Calculated properties

compound; system; functional; remark; ΔEB(O 1s, initial state) with respect to the pristine-film O average [eV]; initial-state O 1s core-level shift (CLS) from the same atom's binding energy in the pristine structure [eV]
amorphous InGaZnO4 (cooled at 270 K/ps); "O atom (bonded to 2 In and 1 Zn; 2.99 Å from the defect) at an O vacancy holding one H (charge -1; as H on metal; the missing O was bonded to 1 In, 1 Ga and 2 Zn; nearest metals Ga at 1.9 Å, In at 2.2 Å, Zn at 2.2 Å, Zn at 2.7 Å and Zn at 3.6 Å)"; r²SCAN; "not checked against measurements; a learned potential made the glass; it may ionize in a larger cell; metals trap two of the electrons, and in HSE06 such forms are almost never as stable as charge +1; without the cell's charged background, about 0.2 eV higher per unit of positive charge; with the core hole its sign may differ"; 0.11; 0.02